DFT results

| Compound | Symmetry | System | Theory | Remark | Result |
|---|---|---|---|---|---|
| LaRuAsO | P4/nmm | (100) slab, t_film = 4.1 Å | HSE | - | calculated energy band gap 0.5 eV |
| Ba₃Ga₂ | C2/c | - | PET-OMat-S (machine-learned potential) | without LO-TO splitting | maximum zone-center phonon frequency (no LO-TO splitting) 167 1/cm |
| VMo₃Ga₂C₂ | P3m1 | neutral molybdenum monovacancy (v_Mo) (site 2 of 3), cell size N_atoms = 32 | N12 | doubtful: the average over energy may be far from the value at the Fermi level itself, and can even change the other way | DOS within ~0.4 eV of E_F 0.591 states/eV per atom |
| Ca₄Rh₃H₁₂ | Im3̄m | substitutional fluorine on the hydrogen site (F_H) (1-fold site), 1 out of 24 | rMS-RPBEl | doubtful: it includes the strain energy of another functional's geometry | energy of substitution -3.2 eV |
| NaP₄N₇ | C2/c | - | HSE | - | a-axis length 12.34 Å; lattice parameter b 8.535 Å; c-axis length 5.142 Å |
| AgCuZn₂ | R3̄m | - | MACE-MPA-0 (machine-learned potential) | - | formation energy 0.0 eV atom⁻¹ |
| CaPt₂Ga₂ | P4/nmm | (100) slab, t_film = 4.1 Å | HISS+SOC | doubtful: it includes the strain energy of another functional's geometry | surface energy γ 1.1 J m⁻² |
| Fr₂PdH₆ | Fm3̄m | (110) slab, t_film = 12.8 Å | r²SCAN | - | CBM depth below vacuum 1.5 eV |
| HfSnPtSe6 | R3 | sheet, 1 layer | HISS | - | ionization energy 6.5 eV |
| 2H-MoSe₂ | P6₃/mmc | substitutional tin on the molybdenum site (Sn_Mo), 1 out of 8 | r2SCAN+D3(BJ) | - | a-axis length 3.380 Å; c-axis length 12.90 Å; average distance from the dopant site to its 6 nearest neighbors 2.664 Å; relative change in mean atomic volume 3.955 % |
| MgBeZn2O4 | I-42m | (100) surface, 11.0 Å film | GGA-PBEsol | - | calculated energy band gap 0.8 eV |
| CoNi₂Cu₂Al₅ | P4mm | substitutional zinc on the aluminum site (Zn_Al) (next to 6 Al, 4 Co and 4 Cu), 1 out of 20 | MACE-MPA-0 (machine-learned potential) | - | energy of substitution 0.7 eV |
| W₃CrCN₃ | P3m1 | neutral antisite chromium on the tungsten sublattice (Cr_W) (site 2 of 3), 32-atom supercell, elemental reference states | r2SCAN+rVV10 | - | ΔE_f -0.1 eV |
| LiCrP2O7 | P21 | neutral O vacancy (site 1 of 7), 44-atom cell | PBEsol+DMFT | - | largest screened d-shell local moment in the paramagnetic phase 3.033 Bohr magnetons; largest equal-time local magnetic moment of any d shell 3.165 Bohr magnetons |
| SrMg₂Zn₂ | I4/mmm | neutral interstitial nitrogen (Nᵢ), cell size N_atoms = 25 | r²SCAN | - | maximum displacement of a host atom from its unrelaxed position 0.157 Å |
| Sc4Pt3Sn | Pmm2 | - | r²SCAN | - | DOS within ~0.4 eV of E_F 0.644 states/eV per atom |